First-principles data

At the r²SCAN level, IrZn3 (Pm-3m) shows a formation energy per atom of -0.23 eV per atom.

According to PBEsol, α-gallium(III) oxide (R-3c) has a formation energy per atom of -1.92 eV per atom. In the lab, Ga2O3 (β, C2/m) shows a formation enthalpy of -260.3 kcal/mol (298 K).